DFT results

HfSiO4 (I41/amd), Co on Hf's site, charge -1, spin 2, about C2v symmetry; DD-PBE0 on HSE06 geometries; net spin on all the Co atoms: 3.29 electrons; net spin on all the Hf atoms: 0.00 electrons; net spin on all the O atoms: 0.69 electrons; net spin on all the Si atoms: 0.02 electrons
cubic Y2O3 (Ia-3), Co on Y's site, charge +2, spin 3, on the Y site with 6 O at a mean 2.28 Å, about C1 symmetry; DD-PBE0 on HSE06 geometries (remark: a lower, rearranged state exists); net spin on all the Co atoms: 3.33 electrons; net spin on all the O atoms: 2.67 electrons; net spin on all the Y atoms: 0.01 electrons